Computed values

a fit to the RPA's screening (on r2SCAN's bands) gives GaInPS (P3̄m1, #164) a screening parameter μ of 1.21 Å⁻¹.
a fit to the RPA's screening (on r2SCAN's bands) predicts that PbNaSeBr (P4/nmm, #129) has a screening parameter μ of 1.09 Å⁻¹.